According to DFT-r2SCAN, the Al–O complex (Al_Y–O_i) in cubic Y2O3 (Ia-3, cubic) (charge -2, C1 symmetry, atom: the defect's O, with 1 Al, 3 Y and 6 O as neighbours) has a largest eigenvalue of the on-site force-constant matrix (all other atoms held fixed) of 27.2 eV/Å², a middle eigenvalue of the on-site force-constant matrix with all other atoms held fixed of 15.6 eV/Å² and a lowest eigenvalue of the single-atom Hessian (all other atoms frozen) of 13.7 eV/Å². At the DFT-r2SCAN level, the Si–O complex (Si_In–O_i) in bixbyite In2O3 (charge +2, C1 symmetry, atom: the defect's O, with 1 O and 1 Si as neighbours) shows a largest eigenvalue of the on-site force-constant matrix (all other atoms held fixed) of 31.7 eV/Å², a middle eigenvalue of the on-site force-constant matrix with all other atoms held fixed of 15.4 eV/Å² and a lowest eigenvalue of the single-atom Hessian (all other atoms frozen) of 4.76 eV/Å².